a free-standing (-111) film of 6 cation layers cut from monoclinic (P21/c) HfO2, bare, doped with 1 Ta for Hf and 1 N for O per 44 Å² cell, dopants in the second cation layer | r2SCAN+rVV10 (remark: not checked against measurements) | solution energy (taking up monoclinic TaON and giving off monoclinic HfO2) 0.306 eV per Ta | change in vacuum-level offset upon doping (face nearer the dopants minus far face) 0.14 eV